DFT results

CuAgO (space group Cmme) was studied in r²SCAN (remark: doubtful: the cell and its end members may not have kept one structure), where its energy of mixing from Cu2O and Ag2O in the Pn-3m structure equals -33.27 meV/atom.